Simulation summary

Cu3Ga2Ir4 (P-3m1) was studied in hybrid DFT (HSE06), where its formation energy per atom equals -0.15 eV/atom.